Calculated properties

DFT (r2SCAN) predicts that rhombohedral Al4C3 [#166] ([0001], [11-20] shear strain component = +3.6%) has a mean nearest-neighbour distance of 1.958 Å, a smallest first-neighbour distance of aluminum of 1.915 Å and a maximum distance from Al to its first-shell neighbors of 2.160 Å.

DFT (r2SCAN) gives RuGe2 [#12] (pressurized to 20 GPa) (remark: without LO-TO splitting) a highest optical phonon frequency at Γ of 388 cm⁻¹.